Calculated properties

LiGaO2 (space group R-3m)
functional: SevenNet-0 (machine-learned potential)
formation energy from the elements: -1.8 eV per atom

Lu2S2Te (space group Immm)
functional: PET-OMat-S (machine-learned potential)
formation energy from the elements: -1.8 eV per atom

K2BaMoWO8 (space group R3m)
functional: WC
formation energy from the elements: -2.6 eV per atom

CdPbF6 (space group R-3)
functional: DFT (PBEsol)
remark: doubtful: two programs disagree under PBEsol
formation energy from the elements: -2.0 eV per atom

ZnTl2Cl2 (space group I4/mmm)
functional: OFR2
formation energy from the elements: -0.5 eV per atom

Hf2InN (space group R3m)
functional: RPA@r²SCAN
formation energy from the elements: -1.0 eV per atom

ScNaTe2 (space group R3m)
functional: HSE06 hybrid DFT
formation energy from the elements: -1.3 eV per atom

SbNbO4 (space group P2_1/c)
functional: DFT-LDA
remark: doubtful: it includes the strain energy of another functional's geometry
formation energy from the elements: -2.4 eV per atom

HfRhPdCu (space group Pmmm)
functional: PET-OMAD-S (machine-learned potential)
formation energy from the elements: -0.7 eV per atom

ScGe2SbSe5 (space group P3m1)
functional: r2SCAN meta-GGA
remark: doubtful: it includes the strain energy of another functional's geometry
formation energy from the elements: -0.6 eV per atom

TaPt (space group P4/mmm)
functional: MS2
remark: doubtful: it includes the strain energy of another functional's geometry
formation energy from the elements: -0.7 eV per atom

Ca4Pt (space group Pm-3m)
functional: r2SCAN meta-GGA
formation energy from the elements: -0.5 eV per atom